| Compound | Space group | Theory | Result |
|---|---|---|---|
| RbPd5Sb3 | Cmcm | r2SCAN | phonon-limited resistivity at 300 K along the most conductive direction (r2SCAN) 35.53 μΩ cm |
| MAX-phase V2GeC | - | r2SCAN | phonon-limited resistivity at 300 K along the most conductive direction (r2SCAN) 28.13 μΩ cm; maximum-to-minimum directional resistivity ratio from the r²SCAN functional 1.10; phonon contribution to the resistivity at 77 K (Ziman formula, r2SCAN meta-GGA) 2.34 μΩ cm; r2SCAN phonon-limited TCR at 300 K 0.449 % per K; Drude relaxation time at 300 K (r2SCAN) 9.7 fs; plasma energy ħω_p (r2SCAN) 4.17 eV |
| SrCd | Pm-3m | r2SCAN | phonon-limited resistivity at 300 K along the most conductive direction (r2SCAN) 19.77 μΩ cm |
| Ti4GaN2 | Cmcm | r2SCAN | phonon-limited resistivity at 300 K along the most conductive direction (r2SCAN) 19.22 μΩ cm |
| InZr3N2 | P63/mmc | r2SCAN | phonon-limited resistivity at 300 K along the most conductive direction (r2SCAN) 87.97 μΩ cm; maximum-to-minimum directional resistivity ratio from the r²SCAN functional 1.06; phonon contribution to the resistivity at 77 K (Ziman formula, r2SCAN meta-GGA) 10.11 μΩ cm; r2SCAN phonon-limited TCR at 300 K 0.407 % per K; Drude relaxation time at 300 K (r2SCAN) 7.6 fs; plasma energy ħω_p (r2SCAN) 2.67 eV |
| Sr3Cu4Ge4 | Immm | r2SCAN | phonon-limited resistivity at 300 K along the most conductive direction (r2SCAN) 24.16 μΩ cm; maximum-to-minimum directional resistivity ratio from the r²SCAN functional 1.84; phonon contribution to the resistivity at 77 K (Ziman formula, r2SCAN meta-GGA) 5.96 μΩ cm; r2SCAN phonon-limited TCR at 300 K 0.351 % per K; Drude relaxation time at 300 K (r2SCAN) 10.0 fs; plasma energy ħω_p (r2SCAN) 3.93 eV |
| Dy6IrSe5 | C2/m | r2SCAN | phonon-limited resistivity at 300 K along the most conductive direction (r2SCAN) 107.23 μΩ cm |
| Ni3RhSi4 | Pm | r2SCAN | phonon-limited resistivity at 300 K along the most conductive direction (r2SCAN) 20.21 μΩ cm |
| Ca3YIn4 | Im-3m | r2SCAN | phonon-limited resistivity at 300 K along the most conductive direction (r2SCAN) 19.01 μΩ cm; maximum-to-minimum directional resistivity ratio from the r²SCAN functional 1.00; phonon contribution to the resistivity at 77 K (Ziman formula, r2SCAN meta-GGA) 4.07 μΩ cm; r2SCAN phonon-limited TCR at 300 K 0.343 % per K; Drude relaxation time at 300 K (r2SCAN) 8.6 fs; plasma energy ħω_p (r2SCAN) 5.48 eV |
| LiCa2Al3 | R-3m | r2SCAN | phonon-limited resistivity at 300 K along the most conductive direction (r2SCAN) 17.37 μΩ cm; maximum-to-minimum directional resistivity ratio from the r²SCAN functional 2.13; phonon contribution to the resistivity at 77 K (Ziman formula, r2SCAN meta-GGA) 2.46 μΩ cm; r2SCAN phonon-limited TCR at 300 K 0.380 % per K; Drude relaxation time at 300 K (r2SCAN) 9.6 fs; plasma energy ħω_p (r2SCAN) 4.91 eV |
| Ti4TaN5 | I4/m | r2SCAN | phonon-limited resistivity at 300 K along the most conductive direction (r2SCAN) 19.96 μΩ cm; maximum-to-minimum directional resistivity ratio from the r²SCAN functional 1.31; phonon contribution to the resistivity at 77 K (Ziman formula, r2SCAN meta-GGA) 2.46 μΩ cm; r2SCAN phonon-limited TCR at 300 K 0.407 % per K; Drude relaxation time at 300 K (r2SCAN) 3.9 fs; plasma energy ħω_p (r2SCAN) 7.26 eV |
| DyZrSn | P4/nmm | r2SCAN | phonon-limited resistivity at 300 K along the most conductive direction (r2SCAN) 41.94 μΩ cm |
| YNiC | P42/mmc | r2SCAN | phonon-limited resistivity at 300 K along the most conductive direction (r2SCAN) 6.15 μΩ cm; maximum-to-minimum directional resistivity ratio from the r²SCAN functional 16.22; phonon contribution to the resistivity at 77 K (Ziman formula, r2SCAN meta-GGA) 1.02 μΩ cm; r2SCAN phonon-limited TCR at 300 K 0.417 % per K; Drude relaxation time at 300 K (r2SCAN) 40.9 fs; plasma energy ħω_p (r2SCAN) 3.66 eV |
| Y4As3S | I4/mmm | r2SCAN | phonon-limited resistivity at 300 K along the most conductive direction (r2SCAN) 17.94 μΩ cm; maximum-to-minimum directional resistivity ratio from the r²SCAN functional 1.06; phonon contribution to the resistivity at 77 K (Ziman formula, r2SCAN meta-GGA) 2.38 μΩ cm; r2SCAN phonon-limited TCR at 300 K 0.371 % per K; Drude relaxation time at 300 K (r2SCAN) 18.6 fs; plasma energy ħω_p (r2SCAN) 3.79 eV |
| Pd5InTe | P4/mmm | r2SCAN | phonon-limited resistivity at 300 K along the most conductive direction (r2SCAN) 22.13 μΩ cm; maximum-to-minimum directional resistivity ratio from the r²SCAN functional 1.33; phonon contribution to the resistivity at 77 K (Ziman formula, r2SCAN meta-GGA) 5.25 μΩ cm; r2SCAN phonon-limited TCR at 300 K 0.347 % per K; Drude relaxation time at 300 K 14.74 fs; plasma energy ħω_p (r2SCAN) 3.54 eV |
| Zr6N | R-3 | r2SCAN | phonon-limited resistivity at 300 K along the most conductive direction (r2SCAN) 62.94 μΩ cm; maximum-to-minimum directional resistivity ratio from the r²SCAN functional 1.74; phonon contribution to the resistivity at 77 K (Ziman formula, r2SCAN meta-GGA) 13.03 μΩ cm; r2SCAN phonon-limited TCR at 300 K 0.368 % per K; Drude relaxation time at 300 K 9.5 fs; plasma energy ħω_p (r2SCAN) 2.43 eV |
| Ti2GeN | P63/mmc | r2SCAN | phonon-limited resistivity at 300 K along the most conductive direction (r2SCAN) 15.28 μΩ cm; maximum-to-minimum directional resistivity ratio from the r²SCAN functional 2.73; phonon contribution to the resistivity at 77 K (Ziman formula, r2SCAN meta-GGA) 2.03 μΩ cm; r2SCAN phonon-limited TCR at 300 K 0.416 % per K; Drude relaxation time at 300 K (r2SCAN) 9.4 fs; plasma energy ħω_p (r2SCAN) 5.20 eV |
| TlNb6Se8 | P-3 | r2SCAN | phonon-limited resistivity at 300 K along the most conductive direction (r2SCAN) 92.05 μΩ cm |
| Zr3AlO | Cmcm | r2SCAN | phonon-limited resistivity at 300 K along the most conductive direction (r2SCAN) 19.80 μΩ cm |
| Zr2InC MAX phase | - | r2SCAN | phonon-limited resistivity at 300 K along the most conductive direction (r2SCAN) 11.04 μΩ cm |
| molybdenum diphosphide (MoP2) | Cmc21 | r2SCAN | phonon-limited resistivity at 300 K along the most conductive direction (r2SCAN) 29.07 μΩ cm; maximum-to-minimum directional resistivity ratio from the r²SCAN functional 1.84; phonon contribution to the resistivity at 77 K (Ziman formula, r2SCAN meta-GGA) 2.72 μΩ cm; r2SCAN phonon-limited TCR at 300 K 0.429 % per K; Drude relaxation time at 300 K (r2SCAN) 28.0 fs; plasma energy ħω_p (r2SCAN) 2.09 eV |
| NdPt3B | P4mm | r2SCAN | phonon-limited resistivity at 300 K along the most conductive direction (r2SCAN) 7.92 μΩ cm |
| Zr5O2N | C2/c | r2SCAN | phonon-limited resistivity at 300 K along the most conductive direction (r2SCAN) 92.96 μΩ cm |
| Hf3C2N | Immm | r2SCAN | phonon-limited resistivity at 300 K along the most conductive direction (r2SCAN) 10.40 μΩ cm; maximum-to-minimum directional resistivity ratio from the r²SCAN functional 1.16; phonon contribution to the resistivity at 77 K (Ziman formula, r2SCAN meta-GGA) 1.04 μΩ cm; r2SCAN phonon-limited TCR at 300 K 0.479 % per K; Drude relaxation time at 300 K (r2SCAN) 12.8 fs; plasma energy ħω_p (r2SCAN) 5.84 eV |
| Th5Pd2 | C2/c | r2SCAN | phonon-limited resistivity at 300 K along the most conductive direction (r2SCAN) 138.78 μΩ cm |
| Fe2P-type Pd2Ge | - | r2SCAN | phonon-limited resistivity at 300 K along the most conductive direction (r2SCAN) 14.08 μΩ cm; maximum-to-minimum directional resistivity ratio from the r²SCAN functional 1.30; phonon contribution to the resistivity at 77 K (Ziman formula, r2SCAN meta-GGA) 3.46 μΩ cm; r2SCAN phonon-limited TCR at 300 K 0.346 % per K; Drude relaxation time at 300 K (r2SCAN) 12.3 fs; plasma energy ħω_p (r2SCAN) 4.89 eV |
| Pd13Te3 | Fd-3m | r2SCAN | phonon-limited resistivity at 300 K along the most conductive direction (r2SCAN) 47.20 μΩ cm |
| NiIrSi | Pnma | r2SCAN | phonon-limited resistivity at 300 K along the most conductive direction (r2SCAN) 43.49 μΩ cm; maximum-to-minimum directional resistivity ratio from the r²SCAN functional 1.48; phonon contribution to the resistivity at 77 K (Ziman formula, r2SCAN meta-GGA) 7.83 μΩ cm; r2SCAN phonon-limited TCR at 300 K 0.368 % per K; Drude relaxation time at 300 K (r2SCAN) 13.2 fs; plasma energy ħω_p (r2SCAN) 2.73 eV |
| LaNi2Zn5 | Immm | r2SCAN | phonon-limited resistivity at 300 K along the most conductive direction (r2SCAN) 15.53 μΩ cm |
| Zr3GeO | Cmcm | r2SCAN | phonon-limited resistivity at 300 K along the most conductive direction (r2SCAN) 29.34 μΩ cm |
| ThIr2Si2 | P4/nmm | r2SCAN | phonon-limited resistivity at 300 K along the most conductive direction (r2SCAN) 39.50 μΩ cm |
| YPd | Cmcm | r2SCAN | phonon-limited resistivity at 300 K along the most conductive direction (r2SCAN) 10.88 μΩ cm |